Calculated properties

compound	symmetry	theory	density of states within about 0.4 eV of the Fermi energy [states/eV per atom]	largest on-site spin moment [μB]
MnPd5	Amm2	PBEsol	1.264	3.913